amorphous Al2O3 with 7.2 F per nm², MoF6 adsorbed, 1.11 nm² cell by transition-state theory on ωB97M-V//r²SCAN+rVV10 (remark: not checked against measurements; a lower, reacted state exists; includes a rearrangement of the surface; one patch of a glass that a learned potential made; the slab has a lower form) -> kB T² d ln k_des/dT for molecular desorption at 250 °C 1.99 eV, log10 of the rate coefficient for molecular desorption in s⁻¹ at 150 °C -5.7, log10 of the rate coefficient for molecular desorption in s⁻¹ at 250 °C -1.2, log10 of the rate coefficient for molecular desorption in s⁻¹ at 350 °C 1.9, log10 of the rate coefficient for molecular desorption in s⁻¹ at 450 °C 4.1
uncovered (110) face of tungsten, surface W atom (bonded to H and 10 W, and to N and C of the adsorbate; 0.1 Å above the adsorbate-free surface's top heavy atom) beside reacted Mo(NMe2)4 (split into C8H22MoN4 (on W) and 2 × H (on W)), coverage 0.88 per nm² by r²SCAN ΔSCF on r²SCAN+rVV10 geometries (remark: its lab check passed, but had no case like this; other products may be lower) -> W 4f7/2 binding energy (referenced to the Fermi level, calibrated to one measured line) 31.69 eV, tungsten 4f7/2 core-electron binding energy shift (ΔCEBE) from the same level in the substrate 0.30 eV, initial-state part of BE(W 4f7/2) − BE(substrate W 4f7/2) 0.40 eV, relaxation contribution to the W 4f7/2 chemical shift with respect to the substrate peak -0.10 eV